Computed values

Crystal & Space group & Case & experimental value & Method & Remark & Formation enthalpy [eV per atom] \\
\hline
Cu2MoNi & P4/mmm & - & - & r2SCAN+rVV10 & doubtful: a missing or small moment may come from starting with too little spin, or none & 0.42 \\
IrMnTe & F-43m & - & - & MACE-MPA-0 (machine-learned potential) & - & -0.09 \\
ordered AlAs0.2Sb0.8 & I-4 & - & - & PET-OMat-S+D3(BJ) (machine-learned potential) & - & -0.12 \\
BaO8Sb2Sn & P-3m1 & - & - & SevenNet-0 (machine-learned potential) & - & -1.58 \\
Ag5AsY & P4/mmm & - & - & LDA & doubtful: it includes the strain energy of another functional's geometry & 0.06 \\
Cd2MgS6Zn3 & P1 & - & - & PBEsol & - & -0.86 \\
Ag4SiGeTe6 & Cm & - & - & HSE06 & - & -0.14 \\
Mn2InB2 & Cmmm & - & - & HSE06 & - & 0.51 \\
Ba3CaSi8 & R32 & - & - & HSE06 & - & -0.37 \\
ordered RhSn1.5Ge0.5 & Fmm2 & - & - & BEEF-vdW & - & -0.31 \\
Mg2O8W3 & P63mc & - & - & vdW-DF-cx & doubtful: it includes the strain energy of another functional's geometry & -2.33 \\
AsBa4ITe2 & I4/mmm & - & - & MS-PBEl & - & -1.73 \\
CaF2 & Fm-3m & started as fluorite & formation enthalpy -1228 kJ/mol, or -4.2425 eV/atom (fluorite, 298.15 K) & LDA & - & -4.20 \\
Ca2Pd3Si & R-3m & - & - & SevenNet-0 (machine-learned potential) & - & -0.83 \\
Ba2CuSn2Zn & P-6m2 & - & - & rSCAN & doubtful: it includes the strain energy of another functional's geometry & -0.51 \\
O4Pb3Zn & Pmm2 & - & - & rVV10 & - & -1.20 \\
Be4MgSe4Te & Imm2 & - & - & LDA & doubtful: it includes the strain energy of another functional's geometry & -0.74 \\
As2Cd & P-3m1 & - & As2Cd (I4122): formation enthalpy -4.2 kcal/mol (298 K) & LDA & - & 0.08 \\
CoRu5Ta2 & I4/mmm & - & - & PBEsol & - & -0.18 \\
Br2HfI4Tl2 & C2/m & - & - & PBEsol & - & -1.08 \\
Y3B2 & R-3m & - & - & optB88-vdW & - & 0.04 \\
ordered AuZn2Ge0.5Si0.5 & P-6m2 & - & - & PBEsol & - & 0.12 \\
C2Co4LaNi2Sc & I4/mmm & - & - & RPA@r2SCAN & - & -0.02 \\
BaRhCoSb2 & I-4m2 & - & - & HSE06 & - & -0.71 \\
IrPt10Rh & C2/m & - & - & PET-OMAD-S (machine-learned potential) & - & 0.01 \\
Ba2Cu3O6Sr & C2/m & - & - & HSE06 & - & -1.58 \\
Ge2TaTi3 & P-3m1 & - & - & rev-vdW-DF2 & doubtful: it includes the strain energy of another functional's geometry & -0.46 \\
C6Ti5W & P-6m2 & - & - & PBEsol & - & -0.22 \\
AuC2Rb & P42/mmc & - & - & PBEsol & - & 0.27 \\
AgInSnTe4 & I-4 & - & - & LDA & - & -0.16 \\
InPdPt & C2/m & - & - & r2SCAN & - & -0.53 \\
BiGaO3 & Cm & - & - & MACE-MPA-0 (machine-learned potential) & - & -1.70 \\